{"formula": "orthorhombic ScPb2NbO6", "sg": "Pmm2, orthorhombic", "xc": "MS2", "mean atomic volume [Å³ per atom]": 13.8}
{"formula": "TiFeO3", "sg": "R3c", "case": "+2.25% biaxial strain in the (0001) plane", "xc": "DFT (LDA)", "largest local magnetic moment (spin contribution) [μB]": 3.373, "lab value": "unstrained TiFeO3 (R-3): ordered moment 4 μB (for Fe, approximate, neutron diffraction)"}
{"formula": "trigonal LiCoInF6", "sg": "P321, trigonal", "xc": "PBE+U", "mean atomic volume [Å³ per atom]": 12.4}
{"formula": "cubic Ag2KInF6", "sg": "Fm-3m, cubic", "xc": "DFT (PBEsol)", "mean atomic volume [Å³ per atom]": 17.6}
{"formula": "tetragonal BaPbO2S", "sg": "P4/mmm, tetragonal", "case": "at 10 GPa", "xc": "DFT (PBE)", "mean atomic volume [Å³ per atom]": 18.4}
{"formula": "orthorhombic MgGeO2", "sg": "Pnma, orthorhombic", "xc": "DFT (LDA)", "CBM effective mass [mₑ]": 0.58}
{"formula": "orthorhombic LaYHf2O7", "sg": "Imma, orthorhombic", "case": "+0.5% biaxial strain in the (100) plane", "xc": "DFT (PBEsol)", "distance from O to its farthest first-shell neighbor [Å]": 2.357, "(100) out-of-plane strain [%]": -0.385}
{"formula": "orthorhombic ordered CdS0.5Se0.5", "sg": "Pmn2_1, orthorhombic", "xc": "DFT (PBEsol)", "total-energy difference E − E(ordered Pmc21) [meV per atom]": 1.586}